DFT (PBEsol) predicts that BeReZr (#62) has a formation enthalpy of -0.29 eV per atom.
r2SCAN meta-GGA gives CuSrH (#63) a formation enthalpy of -0.23 eV per atom.